formula  symmetry  case  functional  remark  top zone-centre optical mode [1/cm]
orthorhombic Cu₂HgGeS₂Te₂  Fmm2  +1.6% biaxial strain in (010), no Poisson relaxation  r2SCAN  without LO-TO splitting  299
beta-CoGa  -  under +4.5% shear between [001] and [110]  optB88-vdW  without LO-TO splitting  254
Ga4AlP3As2  R3m  +3% biaxial strain in the (10-10) plane, other dimensions held  r2SCAN  without LO-TO splitting  403
Zn4S3Te  Amm2  -  PBEsol  without LO-TO splitting  307
L12 Ni₃Sn  Pm3̄m  +1.6% axial strain in the [001] direction  HSE06  without LO-TO splitting  256
HfTiGe2  R-3m  -  PET-MAD-S 1.6 (machine-learned potential)  without LO-TO splitting  289
rhombohedral Cd₅Se₃Te₂  R3m  -0.75% axial strain in the [0001] direction  PBEsol  without LO-TO splitting  194
trigonal gallium indium arsenide (GaIn₃As₄)  P3̄m1  under +4.5% shear between [11̄00] and [0001]  PBEsol  without LO-TO splitting  165
trigonal potassium mercury indium bromide (KHgInBr₆)  P312  -  PBEsol  without LO-TO splitting  180
rhombohedral cesium zinc antimonide (Cs₄ZnSb₂)  R3̄m  cell parameters taken from Fr₄ZnSb₂  HSE06  without LO-TO splitting  267
LuH2Se2Cl  P21/m  -  MACE-MPA-0 (machine-learned potential)  without LO-TO splitting  2270
monoclinic BiInSb₂Se₆  Cm  -  r²SCAN+D3(BJ)  without LO-TO splitting  209
monoclinic Ba₂SrSnSe₃S  Pm  -  PET-MAD-S 1.6 (machine-learned potential)  without LO-TO splitting  204
rhombohedral silver tantalum oxide (Ag₇TaO₆)  R3  -  PBEsol  without LO-TO splitting  700
monoclinic intermetallic TiCr₅  C2/m  -2.4% biaxial strain in (010), no Poisson relaxation  HSE06  without LO-TO splitting  407
rhombohedral cadmium mercury magnesium sulfide (Cd₂HgMg₂S₅)  R3m  -  PBEsol  without LO-TO splitting  380
orthorhombic HfVCSi  Pmn2₁  -  PBEsol  without LO-TO splitting  669
tetragonal intermetallic Zr₂InAl  P4/mmm  (100) plane strained biaxially by +1%  PET-MAD-S 1.6 (machine-learned potential)  without LO-TO splitting  304
MoN  P63/mmc  -1.2% biaxial strain in the (11-20) plane  PBEsol  without LO-TO splitting  639
trigonal lithium iridium sulfide (LiIrS₂)  P3m1  -  PBEsol  without LO-TO splitting  424
tetragonal cesium potassium sulfide (CsKS)  P4₂/mmc  -  PBEsol+D3(BJ)  without LO-TO splitting  192
cubic Li₉NS₃  Pm3̄m  -  PBEsol  without LO-TO splitting  585
monoclinic intermetallic V₃IrRh₂  C2/m  -  HSE06  without LO-TO splitting  261
tetragonal indium bismuth telluride (In₃BiTe₄)  I4/mmm  -  PBEsol  without LO-TO splitting  107